formula & space group & case & functional & remark & result \\
\hline
HfTiF₆ & Fm-3m & substitutional Cl impurity at the F site, substituted fraction x = 1/24 & DFT (PBEsol) & - & density of states within about 0.4 eV of the Fermi level 0.449 states/eV per atom; spin polarisation near the Fermi level 98.44 %; net spin moment of the cell 8 μB; largest spin moment on one atom 1.329 μB \\
CaPdIn₅ & P4/mmm & neutral N at an interstitial site, periodic cell with 28 atoms & hybrid DFT (HSE06) & - & density of states within about 0.4 eV of the Fermi level 0.318 states/eV per atom \\
Ru₂B₃ & P6₃/mmc & - & optB88-vdW & - & density of states within about 0.4 eV of the Fermi level 0.214 states/eV per atom \\
CdSc2In & C2/m & - & DFT (PBEsol) & - & density of states within about 0.4 eV of the Fermi level 0.781 states/eV per atom; shear modulus (Hill average) 33.36 GPa; Young's modulus (Hill average) 87.36 GPa; Poisson's ratio (Hill average) 0.309; longitudinal speed of sound in a polycrystal 4.430 km/s; transverse speed of sound in a polycrystal 2.328 km/s \\
Ba₂CaRuO₆ & Fm-3m & - & hybrid DFT (HSE06) & not the ground state & density of states within about 0.4 eV of the Fermi level 0.308 states/eV per atom; spin polarisation near the Fermi level 99.70 %; largest spin moment on one atom 1.286 μB \\
Ti₅CN₄ & I4/mmm & neutral N-site vacancy (site 2 of 2), periodic cell with 50 atoms & hybrid DFT (HSE06) & - & density of states within about 0.4 eV of the Fermi level 0.309 states/eV per atom \\
La₄AgAl & P4/mmm & neutral Ag-on-La antisite defect (next to 4 Ag, 1 Al and 9 La), periodic cell with 24 atoms & DFT (r2SCAN) & - & density of states within about 0.4 eV of the Fermi level 0.997 states/eV per atom \\
L12 AuCu₃ & - & substitutional Mn impurity at the Cu site, substituted fraction x = 1/24 & r²SCAN+rVV10 & - & density of states within about 0.4 eV of the Fermi level 0.302 states/eV per atom; spin polarisation near the Fermi level -5.05 %; net spin moment of the cell 4.387 μB; largest spin moment on one atom 4.172 μB \\
Ni₃AgIn₂ & P-6m2 & neutral Ni-site vacancy, periodic cell with 36 atoms & HISS & - & density of states within about 0.4 eV of the Fermi level 0.389 states/eV per atom \\
CuIn₂Te₄ & P-42m & - & DFT (r2SCAN) & - & density of states within about 0.4 eV of the Fermi level 0.608 states/eV per atom \\
Ti₅Ir₃ & P6₃/mcm & neutral N at an interstitial site, periodic cell with 32 atoms & DFT (r2SCAN) & - & density of states within about 0.4 eV of the Fermi level 0.974 states/eV per atom \\
MgZrPdCu & F-43m & neutral Zr-site vacancy, periodic cell with 32 atoms & DFT (PBEsol) & - & density of states within about 0.4 eV of the Fermi level 0.649 states/eV per atom \\
VMnNi₁₄ & P4/mmm & neutral Mn-on-Ni antisite defect (site 1 of 5), periodic cell with 32 atoms & DFT (PBEsol) & - & density of states within about 0.4 eV of the Fermi level 1.330 states/eV per atom; spin polarisation near the Fermi level -19.04 %; net spin moment of the cell 17.5 μB; largest spin moment on one atom 3.021 μB \\
MgAg₆Al & P4/mmm & substitutional Hg impurity at the Al site, substituted fraction x = 1/4 & DFT (r2SCAN) & - & density of states within about 0.4 eV of the Fermi level 0.274 states/eV per atom \\
TaPt₃Se₈ & P-3m1 & substitutional S impurity at the Se site (site 2 of 4), substituted fraction x = 1/24 & HISS & - & density of states within about 0.4 eV of the Fermi level 0.146 states/eV per atom \\
HfFe4Ge2 & P42/mnm & - & DFT (PBEsol) & - & density of states within about 0.4 eV of the Fermi level 0.917 states/eV per atom; spin polarisation near the Fermi level 0.72 %; shear modulus (Hill average) 87.96 GPa; Young's modulus (Hill average) 230.7 GPa; elastic constant C11 271.7 GPa; elastic constant C12 176.2 GPa \\
CoSi4 & P3121 & Sn substituting for Si (site 2 of 3), 1 in 24 & optPBE-vdW & - & density of states within about 0.4 eV of the Fermi level 0.230 states/eV per atom \\
Fe₃SnC & Pm-3m & - & r²SCAN+rVV10 & - & density of states within about 0.4 eV of the Fermi level 0.793 states/eV per atom \\
Cr2GaC MAX phase & P63/mmc & - & HSE03 & - & density of states within about 0.4 eV of the Fermi level 0.428 states/eV per atom \\
Sc₈B₁₅C & P-6m2 & - & DFT (r2SCAN) & - & density of states within about 0.4 eV of the Fermi level 0.270 states/eV per atom \\
skutterudite rhodium triphosphide & - & substitutional Sb impurity at the P site, substituted fraction x = 1/24 & hybrid DFT (HSE06) & - & density of states within about 0.4 eV of the Fermi level 0.088 states/eV per atom \\
Ba₂SnGe & P2₁/m & - & rev-vdW-DF2 & - & density of states within about 0.4 eV of the Fermi level 0.530 states/eV per atom \\
NbCo & P6₃/mmc & neutral Nb-site vacancy (16-fold site), periodic cell with 36 atoms & r²SCAN+SOC & - & density of states within about 0.4 eV of the Fermi level 1.116 states/eV per atom \\
LaGa & C2/c & substitutional Sn impurity at the Ga site, substituted fraction x = 1/14 & DFT (PBEsol) & - & density of states within about 0.4 eV of the Fermi level 1.049 states/eV per atom \\
Bi2Pd & Pa-3 & neutral Bi-on-Pd antisite, 24-atom cell & DFT (r2SCAN) & - & density of states within about 0.4 eV of the Fermi level 0.465 states/eV per atom \\
Yb₃Pt₄ & R-3 & - & DFT (r2SCAN) & doubtful: the average over energy may be far from the value at the Fermi level itself, and can even change the other way & density of states within about 0.4 eV of the Fermi level 6.546 states/eV per atom \\
Ba2CuGa3Ge4 & C222 & Si substituting for Ga (4-fold site), 1 in 9 & DFT (r2SCAN) & - & density of states within about 0.4 eV of the Fermi level 0.294 states/eV per atom \\
ZrNb₃V₈ & P3m1 & substitutional Fe impurity at the vanadium site (site 2 of 4), substituted fraction x = 1/24 & DFT (r2SCAN) & - & density of states within about 0.4 eV of the Fermi level 1.079 states/eV per atom \\
MgPd₇Sb₂As₂ & C2/m & - & r²SCAN+SOC & - & density of states within about 0.4 eV of the Fermi level 0.427 states/eV per atom \\
Mg₃AuN & Pm-3m & substitutional O impurity at the N site, substituted fraction x = 1/8 & DFT (LDA) & - & density of states within about 0.4 eV of the Fermi level 0.304 states/eV per atom \\
MnCu₂Ga & P4/mmm & neutral Cu-on-Mn antisite defect, periodic cell with 32 atoms & r²SCAN+rVV10 & - & density of states within about 0.4 eV of the Fermi level 0.345 states/eV per atom; spin polarisation near the Fermi level -4.08 %; net spin moment of the cell 3.421 μB; largest spin moment on one atom 3.806 μB \\
Ge2Si5C & Cm & B substituting for Si (site 4 of 5), 1 in 30 & GFN1-xTB (tight binding) & - & density of states within about 0.4 eV of the Fermi level 0.155 states/eV per atom \\